r2SCAN meta-GGA run on Li7B18Cl (space group Amm2) finished: mean Li Bader volume = 3.4 Å3, mean B Bader volume = 10.5 Å3, mean Cl Bader volume = 32.7 Å3
r2SCAN meta-GGA run on Zr₅Fe₄Au (space group P4/mmm) finished: mean Zr Bader volume = 14.9 Å3, mean Fe Bader volume = 18.6 Å3, mean Au Bader volume = 24.6 Å3
r2SCAN meta-GGA run on Y₄Ge₃S₁₂ (space group R3c) finished: mean Y Bader volume = 14.9 Å3, mean Ge Bader volume = 12.0 Å3, mean S Bader volume = 26.4 Å3
r²SCAN+rVV10 run on Na₈As₂Po (space group Immm) finished: mean Na Bader volume = 11.0 Å3, mean As Bader volume = 59.8 Å3, mean Po Bader volume = 67.2 Å3
r2SCAN meta-GGA run on ScTiP₂ (space group R3̄m) finished: mean Sc Bader volume = 10.3 Å3, mean Ti Bader volume = 9.8 Å3, mean P Bader volume = 23.9 Å3
r2SCAN meta-GGA run on Ba₂Pd₆P₃ (space group P6̄2m) finished: mean Ba Bader volume = 23.7 Å3, mean Pd Bader volume = 18.9 Å3, mean P Bader volume = 18.9 Å3
r2SCAN meta-GGA run on TaRh₂Au (space group Pmmn) finished: mean Ta Bader volume = 12.6 Å3, mean Rh Bader volume = 15.6 Å3, mean Au Bader volume = 17.4 Å3
r²SCAN+rVV10 run on Tl2HCl3 (space group P-1) finished: mean Tl Bader volume = 31.0 Å3, mean H Bader volume = 2.7 Å3, mean Cl Bader volume = 31.3 Å3